Within PBEsol, ordered Mg0.25Hg0.75S in R3m (+0.8% equibiaxial strain in (0001)) is found to have an energy relative to the unstrained cell of 0.953 meV/atom and a mean in-plane stress, positive in tension of 0.779 GPa.